Calculated properties

crystal, space group, system, theory, remark, result
alpha-GaN, -, "nearest-neighbor Mn_{Ga}–V_{N} pair, in its lowest form at each charge", HSE06 hybrid DFT, a charge isn't stable at this strain; not checked against measurements, "ΔE_f (q = -1, E_F = E_VBM) at a hydrostatic volume change ΔV/V_0 = +1.5% 16 meV; strain-induced shift in formation energy under +2% in-plane biaxial strain on (001), q = -1, E_F = E_VBM -97 meV"
amorphous In-Zn oxide (In:Zn = 5:1), -, "O atom (bonded to 3 In and 1 Zn; 2.80 Å from the defect) at an O vacancy (charge 0; the missing O was bonded to 2 In and 1 Zn; nearest metals Zn at 1.7 Å, In at 2.1 Å, In at 2.5 Å, Zn at 2.7 Å and In at 3.0 Å)", HSE06 on r²SCAN geometries, "such values missed their lab check; a learned potential made the glass; it may ionize in a larger cell; the sign means little, as η is near 1", ¹⁷O quadrupole coupling constant (C_Q) 1.71 MHz
P on Si's site near the interface of HfO2/SiO2 on Si(001), -, "3.1 Å into the Si from interface 1, the upper (001) face of Si against SiO2", TASK, one site in one model; shallow levels aren't counted, stable charge q for E_V ≤ E_F ≤ E_C of Si 1 e
"H interstitial (H_i) near the interface, o-HfO₂(100) on a-Al₂O₃", -, "6.3 Å into the orthorhombic HfO2 from interface 2, bonded to 1 O at charge +1, bonded to 2 Hf at charge -1", HSE06 hybrid DFT, one site in one model; its depth differs with its charge; this method missed its lab check; includes rebonding, mass-weighted structural difference between the equilibrium geometries in charge states +1 and -1 8.1 amu^½ Å
amorphous phase of In-Ga-Zn-O with 3:1:2 cation stoichiometry, -, "O atom (bonded to 2 In, 1 Ga and 1 Zn; 3.07 Å from the defect) at an O vacancy with one H 2.1 Å away (charge -1; as H on metal; the missing O was bonded to 3 In; the metals nearest to the vacant site are In at 1.8 Å, In at 2.1 Å, In at 2.5 Å, In at 3.7 Å and In at 3.7 Å)", r2SCAN meta-GGA, "such values missed their lab check; a learned potential made the glass; the structure isn't a minimum in HSE06; it may ionize in a larger cell; metals trap two of the electrons, and in HSE06 such forms are almost never as stable as charge +1", ¹⁷O quadrupole coupling constant (C_Q) -3.71 MHz; EFG asymmetry parameter η 0.80
amorphous phase of In-Ga-Zn-O with 2:1:1 cation stoichiometry, -, "In atom (neighbours O at 2.11, 2.18, 2.20, 2.21, 2.25 and 2.64 Å; nearest metal Zn at 3.24 Å; 3.97 Å from the defect) at an O vacancy with one H 2.3 Å away (charge 0; as H on metal; the missing O was bonded to 4 In; the metals nearest to the vacant site are In at 1.9 Å, In at 2.3 Å, In at 2.6 Å, In at 2.8 Å and In at 3.5 Å)", HSE06 on r²SCAN geometries, a learned potential made the glass; this form is never the stable one in HSE06, s-orbital spin population in the atom's PAW sphere 0.002 electrons; p-electron spin moment of the atom within its PAW sphere 0.001 electrons; n_d↑ − n_d↓ in the atom's PAW sphere 0.000 electrons
Cl-terminated Si₀.₅Ge₀.₅(100)-(2×1) surface with one Cl per dimer atom, -, "etch step (*Ge)(*Si)SiCl2 + Cl2(g) → (*Ge)SiCl3 + *SiCl (Cl2 breaking the Si-Si back bond; once the site has reacted with 1 Cl2), 1.22 nm² cell", rev-vdW-DF2//r²SCAN+rVV10, not checked against measurements; includes the strain of a crowded layer; one random arrangement of the alloy, binding energy of the reactant on the surface before reaction (negative if bound) -0.18 eV; reaction energy from the separated reactants to the product -2.49 eV
HfSiO₄, I4₁/amd, Pb_{Si}, DD-RSH-CAM, "spin-orbit coupling matters here, and is left out", trap level E_t − E_v (0/-2) 5.58 eV; trap depth E_c − E_t (0/-2) 3.31 eV
NiCl₂_ads + H_ads → NiCl_ads + HCl_ads on the NiSi(010) surface (axes b < a < c) terminated by both Ni and Si, -, -, harmonic transition-state theory on rev-vdW-DF2, this method missed its lab check on barriers; the surface itself rearranges, "log10 k_fwd (s⁻¹ per site, unit coverages) at 200 °C 0.9; log10 k_fwd (s⁻¹ per site, unit coverages) at 300 °C 3.1; log10 k_fwd (s⁻¹ per site, unit coverages) at 400 °C 4.7; base-10 logarithm of the per-site reverse rate constant in s⁻¹ at 300 °C and unit coverages 10.7"
one W atom adsorbed on two Mo monolayers grown pseudomorphically on Ta(110), -, -, r²SCAN+rVV10, not checked against measurements; the added element's arrangement is assumed, lowest hopping diffusion barrier 0.817 eV
"bare θ-TaN(0001), ending in Ta", -, "surface Ta atom (bonded to H and 3 N, and to C of the adsorbate; level with the adsorbate-free surface's top heavy atom) beside reacted SiMe3(NMe2) (split into C4H12NSi (on Ta), CH2 (on Ta) and H (on Ta)), coverage 1.12 per nm²", PBEsol ΔSCF on r²SCAN+rVV10 geometries, "its lab check passed, but had no case like this; the surface is metastable, as it has a lower form; other products may be lower", Ta 4f7/2 binding energy shift relative to the substrate peak -0.58 eV
amorphous In-Ga-Zn oxide (In:Ga:Zn = 3:2:1), -, "O atom (bonded to 3 In and 1 Ga; 3.82 Å from the defect) at an O vacancy holding two H (charge 0; as two H on metals; the missing O was bonded to 1 In and 2 Ga; nearest metals Ga at 2.1 Å, In at 2.1 Å, Ga at 2.4 Å, Ga at 3.2 Å and In at 3.7 Å)", LAK on r²SCAN geometries, such values missed their lab check; a learned potential made the glass, ¹⁷O quadrupole coupling constant (C_Q) 2.23 MHz
SiCl₄(ads) on Rh(100), -, -, rev-vdW-DF2, this method missed its lab check on binding energies, adsorption free energy in the harmonic approximation at 200 °C and 10 Pa 0.55 eV; adsorption free energy in the harmonic approximation at 300 °C and 10 Pa 0.78 eV; adsorption free energy in the harmonic approximation at 400 °C and 10 Pa 1.01 eV
"N₂ on the Ru(0001) surface at a 2,3-dimethyl-1,3-butadiene precoverage of 1.3 molecules nm⁻²", -, "1.59 nm² cell, dmbd: 2,3-dimethylbutadiene", rev-vdW-DF2, this method missed its lab check on clean surfaces; the clean surface's cell may differ in width, adsorption energy difference from the bare surface (positive if weaker) -0.08 eV
isolated Nb atom adsorbed at the B-type ledge of Pt(111) (triangular microfacet geometry), -, -, transition-state theory on RPBE with PBEsol's prefactor, "the same calculation in r2SCAN+rVV10 missed its lab check on barriers; the adatom is metastable, as it's lower once it enters or rearranges the surface; the program warned about an electronic state; the prefactor is assumed, and may be tenfold off", "k_ex,down per path (T = 25 °C) 9.9e+10 s⁻¹"
HfO₂, Pca2₁, "nearest-neighbor Ti_{Hf}–Hᵢ pair, charge +1, C1 symmetry, local vibrational mode: the 2nd highest of 3, a bend or wag of H across its bond to O", PBEsol at r²SCAN's lattice, -, wave number within the harmonic approximation 970 cm^-1
a-Al₂SiO₅, -, "reaction Si-O + H2 → Si-H + H-O of one molecule with one Si-O bond, at one 1.64 Å bond picked as typical, with the attacked Si bonded to 4 O, and the leaving O to 1 Si and 2 Al at angles of 128° and 132° to the bond, before the molecule comes", r²SCAN+rVV10, a learned potential made the glass, net Bader charge of the silicon atom under attack 3.22 e; q_Bader(leaving O) -1.66 e
electron-induced heterolytic dissociation MnI(CO)₃ → MnI(CO)₂⁻ + CO⁺ in the gas phase, -, -, CCSD(T)//ωB97X-D3(BJ), not checked against measurements; some of this molecule's thresholds have a large triples correction; a ground state's spin is unsure, thermodynamic threshold (T = 0 K) 13.36 eV
ZrCl₄ adsorbed on α-cristobalite SiO₂(101) with 4.9 Si-H per nm², -, "coverage 0.61 per nm², intact", r²SCAN+rVV10, not checked against measurements, "energy of adsorption, negative when adsorption is favorable -0.40 eV"
"initially bare α-Al2O3(1-102), after replacing 12.3 O per nm² by S", -, 1.22 nm² cell, r²SCAN+rVV10, "a rebuilt layer, which a real surface needn't reach", "Bader charge state (average net charge) of newly added S attached to 3 Al -1.58 e; d_S-Al (avg.), added S bound to 3 Al 2.329 Å"
2H-WSe₂, P6₃/mmc, "Cl_{Se}, 2H polytype, at the measured lattice, charge +1, C3v symmetry, atom: the defect's Cl, with 3 W as neighbours", r2SCAN meta-GGA, -, "largest eigenvalue of the on-site force-constant matrix (all other atoms held fixed) 10.3 eV/Å²; on-site IFC (intermediate axis, other atoms fixed) 9.63 eV/Å²; minimum principal value of the onsite force-constant tensor Φ_ii (all other atoms clamped) 9.39 eV/Å²"
amorphous phase of In-Ga-Zn-O with 1:4:1 cation stoichiometry, -, "O atom (neighbours Ga at 1.83 Å (which has 4 O), Ga at 1.87 Å (5 O), Ga at 2.26 Å (6 O)), defect-free, quenched sample 8, 1 eV broadening, energy scale calibrated to ZnO's measured peak", r²SCAN with half a core hole, such values missed their lab check; a learned potential made the glass, oxygen K-edge XAS onset (0.25 Mb cross-section threshold) 532.46 eV; O K-edge XAS centroid (528–548 eV) 538.74 eV; oxygen K-edge absorption peak energy (1st of 2 peaks) 535.3 eV; energy of the 2nd of 2 peaks in the O K-edge XANES 545.0 eV
interstitial Hf in amorphous W₃₉Si₂₃N₃₈, -, "relaxed from the largest voids, mean over sites", r2SCAN meta-GGA, this method missed its lab check; a learned potential made the glass; the glass settled further at some sites; other atoms move most in some hops; some hops don't start from their lowest state; single hops understate the barrier to diffusion, energy barrier of the most facile single hop 2.00 eV
"(110) surface of zinc-blende ZnS with a H₂S coverage of one per top Zn, one third of it dissociated into SH and H", -, "etch step *Zn + *SH + HF(g) → *Zn-F + H2S(g) (HF turning SH into H2S), 1.22 nm² cell", r²SCAN+rVV10, the reference surface relaxed to a lower form; the saddle covers only a later part of the step, TS Bader partial charge on the reacting S atom -0.41 e; TS Bader partial charge on the reacting F atom -0.75 e; TS Bader partial charge on the reacting H atom 0.41 e
"reconstructed a-Si₃N₄ surface with NH₂ and NH groups, further modified with 3.4 HF per nm²", -, "recoil ejection of Si from the surface, kick along the outward normal to the Si atom and not to its ligands, which has 3 Si-N and 1 Si-F bonds to the surface or its ligands and lies 2.02 Å below the highest atom, 1.16 nm² cell at 0 K", r2SCAN meta-GGA, not checked against measurements; a learned potential made the glass, energy cost of removing a neutral silicon atom with all atomic positions fixed 18.75 eV
amorphous InGaZnO4 of low density (4.75 g/cm³), -, "O atom (neighbours Zn at 1.84 Å (which has 3 O), Zn at 1.91 Å (4 O), In at 2.02 Å (4 O)), defect-free, quenched sample 6, rearranged to a lower form, 1 eV broadening, energy scale calibrated to ZnO's measured peak", LAK with a full core hole on r²SCAN geometries, such values missed their lab check; a learned potential made the glass, oxygen K-edge XAS onset (0.25 Mb cross-section threshold) 531.70 eV; O K-edge XAS centroid (528–548 eV) 538.33 eV; oxygen K-edge absorption peak energy (1st of 3 peaks) 534.0 eV; energy of the 2nd of 3 peaks in the O K-edge XANES 537.2 eV; O K-edge XANES peak position (peak 3 of 3) 543.6 eV
NbN, P6̄m2, "O at a vacancy trap on the Nb sublattice, O next to 2 Nb and 4 N, including the vacancy's formation, O taken from O2 gas, removed Nb referred to the pure element", PBEsol on rescaled r²SCAN geometries, not checked against measurements, E_sol (no ZPE) 3.01 eV; heat of solution with the ZPE correction calculated in r2SCAN 3.07 eV
amorphous InGaO_x (In/Ga = 1/5), -, "Ga atom (bonded to 4 O at 1.78 to 1.88 Å), defect-free, quenched sample 6", r²SCAN with semicore states, such values missed their lab check; a learned potential made the glass, nuclear quadrupole coupling constant C_Q of ⁷¹Ga -17.7 MHz
interstitial Ir in amorphous HfAl₂O₅, -, Fermi level at mid-gap, PBEsol on r²SCAN geometries, not checked against measurements; a learned potential made the glass, energetically favored charge state 1 e
"SiO₂ on InGaZnO₄ (both amorphous, model 2)", -, O atom (bonded to 2 Si at 1.60 to 1.62 Å with an angle of 131°; 2.3 Å from the defect's centre; 3.8 Å into the amorphous SiO2 from the interface) at an O vacancy with added 2 F (charge 0; 5.3 Å into the amorphous SiO2 from the interface) in a stack, r²SCAN ΔSCF on HSE06 geometries, atoms' shifts narrowly missed their lab check; one small model of the interface, O 1s core-level shift relative to the same atom in the defect-free structure 0.34 eV
the reaction O2* → 2 O* on Ir(111) precovered with 2.5 Me-amd per nm², -, "1.61 nm² cell, Me-amd: N,N'-dimethylacetamidinate", rev-vdW-DF2, not checked against measurements; an adsorbed state may be short-lived, "energy change of the surface reaction, each species adsorbed on its own -2.14 eV"
the reaction MoCl5* + Si* → MoCl4* + SiCl* on Si-terminated Mo3Si(110) precovered with 8.9 Si per nm², -, 1.35 nm² cell, harmonic transition-state theory on r²SCAN+rVV10//rev-vdW-DF2, "the same calculation in rev-vdW-DF2 missed its lab check on clean surfaces' barriers; it may split as it lands; may be too fast, as any rise to the separated fragments isn't counted", "log10 k_fwd (s⁻¹ per site, unit coverages) at 200 °C 3.4; log10 k_fwd (s⁻¹ per site, unit coverages) at 300 °C 5.1; log10 k_fwd (s⁻¹ per site, unit coverages) at 400 °C 6.3"